HSE06@PBE predicts that Sn3GeSi2N8 (Pm) (+0.75% uniaxial strain along [010]) has a calculated band-gap energy of 2.28 eV. DFT (PBE) predicts that MgO has a highest Γ-point phonon frequency of the simulation cell of 551.4 cm^-1. DFT (PBEsol) gives ordered Hf0.5Zr0.5O2 (P-4m2, no. 115) ((001) plane strained biaxially by +0.5%) (remark: without LO-TO splitting) a highest-frequency Γ mode without LO–TO splitting of 649 cm^-1. AM05 gives CoNiC2 (P4/mmm) a volume of 7.6 Å3/atom. PET-OMat-S (machine-learned potential) predicts that Os6GeAs (R-3m, no. 166) has a lowest zone-center optical phonon frequency (negative if imaginary) of -32.45 cm^-1. DFT (r2SCAN) gives ScLu2AlO6 (R3, no. 146) (remark: doubtful) a hole effective mass (harmonic mean over directions) of 3.073 mₑ. r²SCAN+D3(BJ) gives SnMoS3Se (P3m1, no. 156) a unit-cell parameter a of 3.410 Å, a unit-cell edge length c of 12.33 Å, a D_calc of 5.213 g/cm^3 and a ⟨dNN⟩ of 2.520 Å. DFT (PBE) predicts that Ga (Cmce) (+1% biaxial strain in the (100) plane, other dimensions held) (remark: doubtful: the k-mesh, or the interpolation on it, may be too coarse) has a strain-induced change in total energy of 1.572 meV/atom and a mean in-plane normal stress in the tension-positive convention of 1.155 GPa. DFT (PBEsol) predicts that Pt2PdNiSi4 (Pm, no. 6) has an electronic DOS in a window of about ±0.2 eV centered on the Fermi energy of 0.300 states/eV per atom. PBE+D3(BJ) gives InTeCl (P63mc, no. 186) a formation energy from the elements of -0.58 eV per atom. PET-OMat-S (machine-learned potential) gives Li2Pd2PtSN8 (C2/m) (+1.5% shear strain between [010] and [001]) a strain-induced change in total energy of 0.301 meV/atom and a tangential stress of 0.521 GPa. DFT (PBE) gives HfO2 (Pca21, no. 29) (under 8 GPa) a unit-cell parameter a of 5.227 Å, a lattice parameter b of 5.014 Å, a unit-cell edge length c of 5.035 Å, a D_calc of 10.60 g/cm^3 and a ⟨dNN⟩ of 2.058 Å. In experiments on HfO2 (tetragonal, P42/nmc) at ambient pressure, the density is 10.01 g/cm³ (high-temperature phase).